DFT results

According to LAK on r2SCAN geometries, an O atom (bonded to 1 In and 2 Ga; 3.66 Å from the defect) at interstitial H (charge -1; as a hydroxyl; nearest metals Ga at 2.4 Å, Ga at 2.5 Å, In at 2.7 Å, In at 2.7 Å and Ga at 2.7 Å) in amorphous In-Ga mixed oxide with a molar In-to-Ga ratio of 1:1 (remark: such values missed their lab check; a learned potential made the glass; metals trap two of the electrons, and in HSE06 such forms are almost never as stable as charge +1; includes a lasting rearrangement of the glass) has a ¹⁷O quadrupolar coupling constant C_Q of 3.83 MHz.
At the PBE0-D3(BJ)//ωB97X-D3(BJ) level, gaseous InS⁺ (triplet, cation of: indium monosulfide) (remark: the singlet is spin-contaminated, so the true gap is probably about twice this) shows a ΔE_elec(singlet − triplet) of 0.37 eV.
According to PBEsol with spin–orbit coupling + Landauer transport, the Σ41 (338)[1-10] symmetric tilt grain boundary in bcc Ta (remark: the same calculation in r2SCAN missed its lab check; may depend on the cell's size) has a RA product of 0.713 fΩ m², a mean probability of electron backscattering at the interface of 55.9 % and a Landauer conductance divided by cross-sectional area of 0.7842 ×10¹⁵ S/m².
According to ωB97M-V/C-PCM//B3LYP-D4 with no outer waters and a literature proton hydration energy, the aqueous equilibrium [Ir(OH)5(H2O)]⁻ ⇌ [Ir(OH)6]²⁻ + H⁺ (remark: the same calculation in ωB97M-V/SMD missed its lab check) has a pK_a at 25 °C of 12.6.
According to CCSD(T)//ωB97X-D3(BJ), the CO⁺ + Ru(CO)2(N2) + 2e⁻ fragmentation channel of gas-phase Ru(CO)3(N2) under electron impact (remark: not checked against measurements; some of this molecule's thresholds have a large triples correction) has a thermochemical threshold E_th(0 K) of 15.62 eV.
At the detailed balance with unit sticking on optB88-vdW//rev-vdW-DF2 level, CHCOH/Cu(111) (remark: the same calculation in rev-vdW-DF2 missed its lab check on binding energies) shows a log10 of the desorption rate constant in s⁻¹ at 200 °C of -1.3, a log10 of the desorption rate constant in s⁻¹ at 300 °C of 2.0 and a log10 of the desorption rate constant in s⁻¹ at 400 °C of 4.3.
At the r2SCAN+rVV10 level, the reaction Cl* + BuSH → SBu* + HCl (BuSH = butanethiol) on (0001) surface of β-Si3N4 bearing 6.0 chlorine atoms and 6.0 NH groups per square nanometer (slab cell with a surface area of 1.50 nm²) shows a H–Cl separation at the saddle point for the bond that forms of 2.50 Å, a S–Si separation at the saddle point for the bond that forms of 2.57 Å, a Cl–Si separation at the saddle point for the bond that breaks of 3.03 Å, a H–S separation at the saddle point for the bond that breaks of 1.35 Å, a lower limit of the transition-state imaginary frequency of 103 cm⁻¹ and a ΔZPE‡ relative to the separated reactants of 0.04 eV.
According to ωB97M-V/SMD//B3LYP-D4, the aqueous cleavage of the Si-O bond of Si(OSiH3)2(CH3)-OSiH3 (a cluster model of a low-k organosilicate) by H2O2 (keeping its O-O bond) (3 further explicit waters, etchant at 1 mol/L, associative path) (remark: this method missed its lab check; in ωB97M-V/SMD it lies below a neighboring minimum, so is no barrier from that side) has a relative Gibbs free energy of TS1 (Si-O bond forming and 2 H transfers, 25 °C, separated reactants set to zero) of 108.0 kJ mol⁻¹ and a relative Gibbs energy of TS2 at 25 °C (Si-O cleavage and 2 H transfers, separated reactants set to zero) of 105.8 kJ mol⁻¹.
According to PBE0-D3(BJ)//ωB97X-D3(BJ), the gas-phase dissociation Hf(NEtMe) → Hf + NEtMe (remark: not checked against measurements; an atom's spin-orbit lowering may be too small) has a BDE at 0 K of 3.84 eV.
At the ωB97M-V//ωB97X-D3(BJ) level, gaseous B(NH2)2 (name: diamidoboron) shows an energy of the relaxed cation relative to the cation at the neutral geometry of -2.01 eV.
According to rev-vdW-DF2//r2SCAN+rVV10, SiHMe3 adsorbed on fluorinated β-Ga2O3(010), with 2.9 terminal F and 8.7 bridging F per nm² (non-dissociative adsorption, θ = 0.73 nm⁻²) (remark: not checked against measurements; the surface is metastable, as it has a lower form; at best metastable, as a reacted form is lower in r2SCAN+rVV10) has an adsorption energy (negative if bound) of -1.04 eV.
According to HISS, a complex of Si incorporated on the Ga sublattice and a N vacancy in alpha-GaN (total spin moment of 1 μB in the +3 charge state and 0 μB in the +2 charge state, with a metastable structure in the +3 charge state) (remark: one charge is never the lowest (negative U); the pair isn't bound at some charges) has a configuration coordinate displacement ΔQ for the +3/+2 transition of 3.02 amu^½ Å and a maximum atomic displacement between charge states +3 and +2 of 0.30 Å.
At the HSE06 level, Er incorporated on the Ti sublattice in rutile TiO2 (P4_2/mnm) shows a nearest-neighbour distance d_NN of Er (neighbour: O), charge +1 of 2.12 Å, an erbium displacement from the lattice site in the +1 charge state of 0.47 Å, a nearest-neighbour distance d_NN of Er (neighbour: O), charge -1 of 2.16 Å and an erbium displacement from the lattice site in the -1 charge state of 0.07 Å.
At the r2SCAN ΔSCF on r2SCAN+rVV10 geometries level, a C atom (bonded to 3 H and N; one of 2 alike) of intact adsorbed HNMe2 on NiSi(010) (clean surface, Pnma indexing, b = shortest axis) (adsorbed at a surface density of 0.89 × 10¹⁴ per cm²) (remark: not checked against measurements; the thin slab distorts; the surface is metastable, as it has a lower form) shows a core-level C 1s binding-energy shift (relative to C bonded to 3 H and N in gaseous HNMe2, after adding the adsorbate-free surface's work function) of -0.34 eV, an initial-state part of the C 1s shift (relative to C bonded to 3 H and N in gaseous HNMe2, after adding the adsorbate-free surface's work function) of 2.06 eV and a final-state (screening) part of the C 1s shift (relative to C bonded to 3 H and N in gaseous HNMe2, after adding the adsorbate-free surface's work function) of -2.40 eV.
At the PBEsol at r2SCAN's lattice level, Ga on Si's site next to N on Si's site in diamond cubic Si (Fd-3m) (charge 0, C3v symmetry, local vibrational mode: the only one, 2-fold degenerate) shows a vibrational wavenumber in the harmonic approximation using a cell with 64 sites and a single k point of 558 cm⁻¹.
According to RPBE//rev-vdW-DF2, C2 on Ru(0001) with 3.9 preadsorbed O atoms per nm² (lateral cell area: 1.02 nm²) (remark: the same calculation in rev-vdW-DF2 missed its lab check on clean surfaces) has a formation energy referenced to gas-phase CH4 and H2 of 4.27 eV and an adsorption energy difference from the bare surface (positive if weaker) of 0.68 eV.
According to HSE06 ΔSCF on r2SCAN+rVV10 geometries, a C atom (in C5H7O2; bonded to 3 H and C; one of 2 alike) of reacted acetylacetone (enol) (split into C5H7O2 (on Hf) and H (on O)) on HfO2(-111) (monoclinic, hydroxylated, 2.3 terminal OH nm⁻² + 2.3 bridging OH nm⁻²) (adsorbed at a surface density of 0.76 × 10¹⁴ per cm²) (remark: its lab check passed, but had no case like this; other products may be lower) has a C 1s binding energy (referenced to the vacuum level of the adsorbate-free surface, calibrated to one measured line) of 290.42 eV.
According to scalar-relativistic LDA, an isolated pair of neutral N and Au atoms (lowest electronic state found, relative to the separate atoms) (remark: not checked against measurements) has an interaction potential at an internuclear distance of 0.2 Å of 8661.0 eV, an interaction potential at an internuclear distance of 0.25 Å of 5349.0 eV, an interaction potential at an internuclear distance of 0.3 Å of 3484.0 eV, an interaction potential at an internuclear distance of 0.35 Å of 2338.5 eV, an interaction potential at an internuclear distance of 0.4 Å of 1624.6 eV and an interaction potential at an internuclear distance of 0.45 Å of 1164.3 eV.
At the transition-state theory on r2SCAN+rVV10 level, the reaction NMe3 → C3H8N* + H* (by C-H scission, with the H going to the surface's N; NMe3 = trimethylamine) on bare (100) face of TiN (1.16 nm² surface unit cell, gas-phase pressure of 10 Pa) (remark: this method missed its lab check on sticking probabilities; the product can fall back, so it assumes a further step that takes 1 s; with estimated vibrations) shows a log10 of the site-normalised net rate (s⁻¹) at 150 °C, parallel reactions not considered of -16.4, a log10 of the site-normalised net rate (s⁻¹) at 250 °C, parallel reactions not considered of -15.7, a log10 of the site-normalised net rate (s⁻¹) at 350 °C, parallel reactions not considered of -15.3 and a log10 of the site-normalised net rate (s⁻¹) at 450 °C, parallel reactions not considered of -15.0.
At the binary-encounter-Bethe (BEB) theory on Hartree-Fock orbitals with an ωB97M-V threshold level, gaseous ZnMeI (name: iodo(methyl)zinc) (remark: not checked against measurements) shows a k_ion (Maxwellian electrons, k_BT = 2 eV) of 6.2e-16 m³/s, a k_ion (Maxwellian electrons, k_BT = 3 eV) of 4.2e-15 m³/s, a k_ion (Maxwellian electrons, k_BT = 5 eV) of 2.3e-14 m³/s and a k_ion (Maxwellian electrons, k_BT = 10 eV) of 9.8e-14 m³/s.
At the transition-state theory on optB88-vdW//r2SCAN+rVV10 level, the reaction MoO2Cl2 → MoO2Cl2* (between the inhibitors) at a full inhibitor layer of trimethoxy(propyl)silane (bound by Si(nPr)(OMe)3 → SiC5H13O2* + CH2O* + ½ H2; 2.0 per nm²) on clean Mo(110) (1.54 nm² surface unit cell, gas-phase pressure of 10 Pa) (remark: not checked against measurements; from a constrained structure, not a true saddle; the top may be a constrained point on the way into the layer; with estimated vibrations) shows a common logarithm of the rate coefficient for the reverse process (per second) at 400 °C of -5.8 and a log10 of the reaction probability per impingement at T = 400 °C of 0.0.
According to HSE06 on r2SCAN geometries, an O atom (bonded to 1 In, 2 Ga and 1 Zn at 1.93 to 2.23 Å) in a-In–Ga–Zn–O with cation ratio In:Ga:Zn = 3:1:1 (quenched, defect-free, sample ID 1) (remark: such values missed their lab check; a learned potential made the glass) has a ¹⁷O quadrupolar coupling constant C_Q of -2.18 MHz.
At the RPBE//rev-vdW-DF2 level, the reaction CH3CH* → CH3* + CH* on Al-terminated RuAl(100) shows an activation energy from the adsorbed reactant of 1.69 eV.
According to ωB97X-D3(BJ), the activated complex in the gas-phase reaction between HfCl4 and Si(NH2)4 yielding Hf(NH2)Cl3 and SiCl(NH2)3 (singlet path; second reactant: a molecular model of an amino group; surface modeled: silicon nitride) (remark: another of the model's groups binds in the highest saddle, which may lie too low) has a length of the forming Si–Cl bond of 2.34 Å and a Mayer bond order (MBO) of the Si–Cl bond being formed of 0.75.